SrCa3Pt (space group Cmmm) / DFT (r2SCAN) / Drude plasma energy ħΩ_p 2.28 eV / vF,rms 3.30 ×10⁵ m/s / ρ0λ product 33.6 ×10⁻¹⁶ Ω m² / minimum plasma energy ħω_p 2.15 eV / maximum plasma energy ħω_p 2.42 eV / electrical resistivity times electron mean free path (ρ·λ) for transport along the best axis 30.8 ×10⁻¹⁶ Ω m²
PdPt6In (space group P4/mmm) / DFT (r2SCAN) / Drude plasma energy ħΩ_p 5.52 eV / vF,rms 4.09 ×10⁵ m/s / ρ0λ product 7.29 ×10⁻¹⁶ Ω m² / minimum plasma energy ħω_p 5.35 eV / maximum plasma energy ħω_p 5.60 eV / electrical resistivity times electron mean free path (ρ·λ) for transport along the best axis 7.17 ×10⁻¹⁶ Ω m²
HfMn6Co6 (space group Immm) / DFT (r2SCAN) / Drude plasma energy ħΩ_p 3.86 eV / vF,rms 3.44 ×10⁵ m/s / ρ0λ product 14.8 ×10⁻¹⁶ Ω m² / minimum plasma energy ħω_p 3.44 eV / maximum plasma energy ħω_p 4.23 eV / electrical resistivity times electron mean free path (ρ·λ) for transport along the best axis 12.5 ×10⁻¹⁶ Ω m²
Pt12ZnIn3 (space group P4/mmm) / DFT (r2SCAN) / Drude plasma energy ħΩ_p 4.68 eV / vF,rms 4.08 ×10⁵ m/s / ρ0λ product 10.2 ×10⁻¹⁶ Ω m² / minimum plasma energy ħω_p 4.18 eV / maximum plasma energy ħω_p 4.91 eV / electrical resistivity times electron mean free path (ρ·λ) for transport along the best axis 9.34 ×10⁻¹⁶ Ω m²
Ca2PdCu (space group Fm-3m) / DFT (r2SCAN) / Drude plasma energy ħΩ_p 5.68 eV / vF,rms 7.15 ×10⁵ m/s / ρ0λ product 12.6 ×10⁻¹⁶ Ω m²
ScPd6Bi (space group P4/mmm) / DFT (r2SCAN) / Drude plasma energy ħΩ_p 3.31 eV / vF,rms 5.51 ×10⁵ m/s / ρ0λ product 27.4 ×10⁻¹⁶ Ω m² / minimum plasma energy ħω_p 3.30 eV / maximum plasma energy ħω_p 3.34 eV / electrical resistivity times electron mean free path (ρ·λ) for transport along the best axis 25.6 ×10⁻¹⁶ Ω m²
Ca2PtZn4Ge3 (space group P-4m2) / DFT (r2SCAN) / Drude plasma energy ħΩ_p 4.40 eV / vF,rms 7.13 ×10⁵ m/s / ρ0λ product 19.4 ×10⁻¹⁶ Ω m² / minimum plasma energy ħω_p 2.74 eV / maximum plasma energy ħω_p 5.02 eV / electrical resistivity times electron mean free path (ρ·λ) for transport along the best axis 14.9 ×10⁻¹⁶ Ω m²
Ag2PbIrCl8 (space group P2/m) / r²SCAN+rVV10 / Drude plasma energy ħΩ_p 1.17 eV / vF,rms 1.57 ×10⁵ m/s / ρ0λ product 60.4 ×10⁻¹⁶ Ω m² / minimum plasma energy ħω_p 0.82 eV / maximum plasma energy ħω_p 1.36 eV / electrical resistivity times electron mean free path (ρ·λ) for transport along the best axis 44.6 ×10⁻¹⁶ Ω m²
LiIr (space group P-6m2) / DFT (r2SCAN) / Drude plasma energy ħΩ_p 7.15 eV / vF,rms 6.69 ×10⁵ m/s / ρ0λ product 8.00 ×10⁻¹⁶ Ω m² / minimum plasma energy ħω_p 0.51 eV / maximum plasma energy ħω_p 8.75 eV / electrical resistivity times electron mean free path (ρ·λ) for transport along the best axis 5.35 ×10⁻¹⁶ Ω m²
Tc2As3 (space group P-1) / DFT (r2SCAN) / Drude plasma energy ħΩ_p 1.29 eV / vF,rms 1.85 ×10⁵ m/s / ρ0λ product 59.5 ×10⁻¹⁶ Ω m² / minimum plasma energy ħω_p 0.86 eV / maximum plasma energy ħω_p 1.67 eV / electrical resistivity times electron mean free path (ρ·λ) for transport along the best axis 37.6 ×10⁻¹⁶ Ω m²
HoMnSi (space group Pnma) / DFT (r2SCAN) / Drude plasma energy ħΩ_p 1.95 eV / vF,rms 1.84 ×10⁵ m/s / ρ0λ product 25.9 ×10⁻¹⁶ Ω m² / minimum plasma energy ħω_p 1.71 eV / maximum plasma energy ħω_p 2.24 eV / electrical resistivity times electron mean free path (ρ·λ) for transport along the best axis 19.8 ×10⁻¹⁶ Ω m²
La2HfPt3Ge4 (space group P-4m2) / DFT (r2SCAN) / Drude plasma energy ħΩ_p 3.13 eV / vF,rms 4.34 ×10⁵ m/s / ρ0λ product 25.8 ×10⁻¹⁶ Ω m² / minimum plasma energy ħω_p 1.08 eV / maximum plasma energy ħω_p 3.76 eV / electrical resistivity times electron mean free path (ρ·λ) for transport along the best axis 18.6 ×10⁻¹⁶ Ω m²
Sc2RhSi3 (space group P63/mmc) / DFT (r2SCAN) / Drude plasma energy ħΩ_p 2.74 eV / vF,rms 4.14 ×10⁵ m/s / ρ0λ product 29.2 ×10⁻¹⁶ Ω m² / minimum plasma energy ħω_p 2.69 eV / maximum plasma energy ħω_p 2.82 eV / electrical resistivity times electron mean free path (ρ·λ) for transport along the best axis 25.6 ×10⁻¹⁶ Ω m²
CrNi6Rh (space group P-6m2) / DFT (r2SCAN) / Drude plasma energy ħΩ_p 3.61 eV / vF,rms 2.31 ×10⁵ m/s / ρ0λ product 10.0 ×10⁻¹⁶ Ω m² / minimum plasma energy ħω_p 2.92 eV / maximum plasma energy ħω_p 3.91 eV / electrical resistivity times electron mean free path (ρ·λ) for transport along the best axis 9.16 ×10⁻¹⁶ Ω m²
Tb2Fe17N3 (space group R-3m) / DFT (r2SCAN) / Drude plasma energy ħΩ_p 1.98 eV / vF,rms 2.09 ×10⁵ m/s / ρ0λ product 30.2 ×10⁻¹⁶ Ω m² / minimum plasma energy ħω_p 1.87 eV / maximum plasma energy ħω_p 2.19 eV / electrical resistivity times electron mean free path (ρ·λ) for transport along the best axis 27.2 ×10⁻¹⁶ Ω m²
Hf2ZrNiPd3As4 (space group Pm) / DFT (r2SCAN) / Drude plasma energy ħΩ_p 0.91 eV / vF,rms 2.31 ×10⁵ m/s / ρ0λ product 152 ×10⁻¹⁶ Ω m² / minimum plasma energy ħω_p 0.65 eV / maximum plasma energy ħω_p 1.06 eV / electrical resistivity times electron mean free path (ρ·λ) for transport along the best axis 100 ×10⁻¹⁶ Ω m²